Calculated properties

1. orthorhombic RuTi₄Ge in Cmmm: DFT-r2SCAN density 6.47 g/cm³, cohesive energy 5.24 eV/atom, states at Fermi level 0.631 per eV per atom
2. monoclinic CuF2 in P21/c: DFT-r2SCAN density 4.90 g/cm³, cohesive energy 3.72 eV/atom [experimental value: density = 4.85 g/cm³, cohesive energy = 3.55 eV per atom (heats of formation)]
3. hexagonal GaMo₃C₂ in P6̄m2, no spin: DFT-r2SCAN density 8.73 g/cm³, cohesive energy 5.92 eV/atom, states at Fermi level 0.398 per eV per atom
4. orthorhombic IrPtBr₇ in C222: r²SCAN+rVV10 density 5.75 g/cm³, energy above competing phases 14 meV/atom, cohesive energy 3.01 eV/atom
5. monoclinic BiLaSbO₆ in P2₁/c: r²SCAN+rVV10 density 7.08 g/cm³, energy above competing phases 32 meV/atom, cohesive energy 5.08 eV/atom
6. trigonal In₂FeMnO₆ in P31m: r²SCAN+U density 6.19 g/cm³
7. Mg2CoO4 in Cmmm: r²SCAN+U density 4.04 g/cm³, energy above competing phases 22 meV/atom
8. trigonal Mn₂SrP₂ in P3̄m1: r²SCAN+rVV10 density 4.13 g/cm³, cohesive energy 4.17 eV/atom
9. hexagonal InCr₂As₃ in P6̄m2: DFT-r2SCAN density 6.56 g/cm³, energy above competing phases 102 meV/atom, cohesive energy 3.29 eV/atom, states at Fermi level 0.27 per eV per atom
10. InRuO4 in R-3m: DFT-r2SCAN density 7.45 g/cm³, energy above competing phases 199 meV/atom, cohesive energy 4.52 eV/atom, states at Fermi level 0.22 per eV per atom
11. rhombohedral Ti₄InN₃ in R3̄m: DFT-r2SCAN density 6.11 g/cm³, energy above competing phases 25 meV/atom, cohesive energy 6.00 eV/atom, states at Fermi level 0.37 per eV per atom
12. orthorhombic VCaO₃: r²SCAN+U density 4.29 g/cm³, energy above competing phases -3 meV/atom [experimental value: density = 4.291 g/cm³ (perovskite type, X-ray cell volume)]
13. tetragonal Al₂CoS₄ in I4̄2m: r²SCAN+rVV10 density 2.83 g/cm³, cohesive energy 4.57 eV/atom
14. cubic Be₂RhFe in Fm3̄m: DFT-r2SCAN density 7.24 g/cm³, energy above competing phases 99 meV/atom, cohesive energy 4.77 eV/atom, states at Fermi level 0.42 per eV per atom
15. orthorhombic Ru₂BiO₅ in Pnma: r²SCAN+rVV10 density 9.07 g/cm³, energy above competing phases 72 meV/atom, states at Fermi level 0.30 per eV per atom
16. LaBiRuO5 in P-1, no spin: r²SCAN+rVV10 density 8.27 g/cm³, cohesive energy 5.53 eV/atom, states at Fermi level 0.304 per eV per atom